F6GaKNi [P312] / HSE06 hybrid DFT / onset energy of strong light absorption (abs. coeff. 10/μm) 9.311 eV / 589 nm reflectivity 2.296 % / RI at 589 nm 1.357 / extinction coefficient at 589 nm 0.000 / RI at 193 nm 1.417 / extinction coefficient at 193 nm 0.000
KAlSiO4 [I-4] / r2SCAN0 / onset energy of strong light absorption (abs. coeff. 10/μm) 9.203 eV / 589 nm reflectivity 3.457 % / RI at 589 nm 1.457 / extinction coefficient at 589 nm 0.000 / RI at 193 nm 1.540 / extinction coefficient at 193 nm 0.000; vs experiment: KAlSiO4 (kaliophilite): refractive index = 1.532 (at 589 nm)
As2CsMg3PZn [Pmm2], -1% (010) biaxial strain / SCAN0 / onset energy of strong light absorption (abs. coeff. 10/μm) 3.716 eV / 589 nm reflectivity 20.94 % / RI at 589 nm 2.687 / extinction coefficient at 589 nm 0.000 / RI at 193 nm 2.003 / extinction coefficient at 193 nm 2.499
BN [F-43m], +3.6% shear strain between [110] and [001] / v2-sregTM / onset energy of strong light absorption (abs. coeff. 10/μm) 9.045 eV / 589 nm reflectivity 13.35 % / RI at 589 nm 2.151 / extinction coefficient at 589 nm 0.000 / RI at 193 nm 2.409 / extinction coefficient at 193 nm 0.000; vs experiment: unstrained BN (zincblende, F-43m): refractive index = 2.117 (nominally at 540-590 nm)
Ba2MgO6Se [Fm-3m], (001) biaxial strain, ε∥ = +2.4%, ε⊥ = 0 / DFT (PBEsol) / onset energy of strong light absorption (abs. coeff. 10/μm) 5.211 eV / 589 nm reflectivity 14.60 % / RI at 589 nm 2.206 / extinction coefficient at 589 nm 0.232 / RI at 193 nm 2.501 / extinction coefficient at 193 nm 0.405
SrGeP2O8 [C2/m], +2.4% biaxial strain in the (001) plane, other dimensions held / DD-r2SCANH / onset energy of strong light absorption (abs. coeff. 10/μm) 9.166 eV / 589 nm reflectivity 4.769 % / RI at 589 nm 1.559 / extinction coefficient at 589 nm 0.000 / RI at 193 nm 1.648 / extinction coefficient at 193 nm 0.000
CSi [P3m1], +1% [1-100] uniaxial strain / r2SCAN meta-GGA / onset energy of strong light absorption (abs. coeff. 10/μm) 5.090 eV / 589 nm reflectivity 20.41 % / RI at 589 nm 2.648 / extinction coefficient at 589 nm 0.000 / RI at 193 nm 3.939 / extinction coefficient at 193 nm 1.204; vs experiment: unstrained CSi (hexagonal, P63mc): refractive index = 2.68 (single crystal, at 495.9 nm, 298 K)
SrPbZn2O2S2 [P3m1], +2.4% uniaxial strain along [11-20], other dimensions held / DD-r2SCANH / onset energy of strong light absorption (abs. coeff. 10/μm) 4.405 eV / 589 nm reflectivity 15.84 % / RI at 589 nm 2.322 / extinction coefficient at 589 nm 0.000 / RI at 193 nm 2.680 / extinction coefficient at 193 nm 1.169
Sn3PbO8 [Pm], +2% biaxial strain in the (001) plane, other dimensions held / DFT-LDA / onset energy of strong light absorption (abs. coeff. 10/μm) 2.077 eV / 589 nm reflectivity 20.50 % / RI at 589 nm 2.547 / extinction coefficient at 589 nm 0.483 / RI at 193 nm 2.221 / extinction coefficient at 193 nm 0.539
stillwellite-type BO5PPb, (10-10) biaxial strain, ε∥ = +2.4%, ε⊥ = 0 / HSE06 hybrid DFT / onset energy of strong light absorption (abs. coeff. 10/μm) 6.309 eV / 589 nm reflectivity 8.152 % / RI at 589 nm 1.799 / extinction coefficient at 589 nm 0.000 / RI at 193 nm 2.363 / extinction coefficient at 193 nm 0.203
HfI2O [R3m] / PBE0 / onset energy of strong light absorption (abs. coeff. 10/μm) 4.001 eV / 589 nm reflectivity 20.50 % / RI at 589 nm 2.655 / extinction coefficient at 589 nm 0.000 / RI at 193 nm 2.099 / extinction coefficient at 193 nm 1.257
SrTa2O6 [P4/mmm], -1% biaxial strain in the (001) plane / r2SCAN meta-GGA / onset energy of strong light absorption (abs. coeff. 10/μm) 3.960 eV / 589 nm reflectivity 14.79 % / RI at 589 nm 2.250 / extinction coefficient at 589 nm 0.000 / RI at 193 nm 2.220 / extinction coefficient at 193 nm 1.606
ordered TiPtS1.5Se2.5 [Pm] / SCAN / onset energy of strong light absorption (abs. coeff. 10/μm) 1.201 eV / 589 nm reflectivity 43.49 % / RI at 589 nm 3.678 / extinction coefficient at 589 nm 2.038 / RI at 193 nm 1.911 / extinction coefficient at 193 nm 1.382
SZn [P63/mmc] / HSE12 / onset energy of strong light absorption (abs. coeff. 10/μm) 4.529 eV / 589 nm reflectivity 13.52 % / RI at 589 nm 2.163 / extinction coefficient at 589 nm 0.000 / RI at 193 nm 2.896 / extinction coefficient at 193 nm 1.205; vs experiment: SZn (β, F-43m): refractive index = 2.4
epsilon-FeSi [P213], -4.5% biaxial strain in the (110) plane, other dimensions held / r2SCAN meta-GGA / onset energy of strong light absorption (abs. coeff. 10/μm) 0.832 eV / 589 nm reflectivity 47.73 % / RI at 589 nm 4.481 / extinction coefficient at 589 nm 2.062 / RI at 193 nm 2.906 / extinction coefficient at 193 nm 2.058
BiNa2S2ScSe2 [P2/m], +1.5% (001) biaxial strain / v2-sregTM / onset energy of strong light absorption (abs. coeff. 10/μm) 2.464 eV / 589 nm reflectivity 30.38 % / RI at 589 nm 3.456 / extinction coefficient at 589 nm 0.012 / RI at 193 nm 1.054 / extinction coefficient at 193 nm 1.367
CO2 [R-3c], under 1 GPa / DD-r2SCANH / onset energy of strong light absorption (abs. coeff. 10/μm) 12.80 eV / 589 nm reflectivity 3.245 % / RI at 589 nm 1.440 / extinction coefficient at 589 nm 0.000 / RI at 193 nm 1.500 / extinction coefficient at 193 nm 0.000; vs experiment: CO2 (cubic) at ambient pressure: refractive index = 1.4 (at 589 nm, solid CO2)
La2O5Se2Ti2 [I4/mmm] / r2SCAN meta-GGA / onset energy of strong light absorption (abs. coeff. 10/μm) 2.483 eV / 589 nm reflectivity 24.56 % / RI at 589 nm 2.955 / extinction coefficient at 589 nm 0.156 / RI at 193 nm 2.308 / extinction coefficient at 193 nm 1.545
AlGa4InP6 [Pmm2] / r2SCAN meta-GGA / onset energy of strong light absorption (abs. coeff. 10/μm) 2.867 eV / 589 nm reflectivity 30.21 % / RI at 589 nm 3.440 / extinction coefficient at 589 nm 0.019 / RI at 193 nm 1.724 / extinction coefficient at 193 nm 2.981
La6IrO12 [R-3] / revPBE0 (remark: doubtful: the run may have ended in a false, metastable or unconverged electronic or spin state) / onset energy of strong light absorption (abs. coeff. 10/μm) 2.843 eV / 589 nm reflectivity 16.17 % / RI at 589 nm 2.345 / extinction coefficient at 589 nm 0.000 / RI at 193 nm 2.637 / extinction coefficient at 193 nm 0.543
antiperovskite GeOSr3 [Pnma], under 4 GPa / DFT (PBEsol) (remark: doubtful) / onset energy of strong light absorption (abs. coeff. 10/μm) 0.635 eV
OSr [P63/mmc] / HSE06 hybrid DFT / onset energy of strong light absorption (abs. coeff. 10/μm) 4.889 eV / 589 nm reflectivity 9.602 % / RI at 589 nm 1.898 / extinction coefficient at 589 nm 0.000 / RI at 193 nm 2.351 / extinction coefficient at 193 nm 0.436; vs experiment: OSr (Fm-3m): refractive index = 1.802 (extrapolated to infinite wavelength)
high-pressure clinoenstatite (MgO3Si) [C2/c], (100) biaxial strain, ε∥ = +2%, ε⊥ = 0 / revTPSS / onset energy of strong light absorption (abs. coeff. 10/μm) 6.416 eV / 589 nm reflectivity 6.985 % / RI at 589 nm 1.718 / extinction coefficient at 589 nm 0.000 / RI at 193 nm 1.972 / extinction coefficient at 193 nm 0.154; vs experiment: unstrained MgO3Si (amorphous): refractive index = 1.5802 (at 589 nm, glass)
Mg5HgS4Se2 [P3m1], -4.5% biaxial strain in the (11-20) plane / B1WC / onset energy of strong light absorption (abs. coeff. 10/μm) 4.090 eV / 589 nm reflectivity 15.92 % / RI at 589 nm 2.328 / extinction coefficient at 589 nm 0.012 / RI at 193 nm 2.889 / extinction coefficient at 193 nm 0.817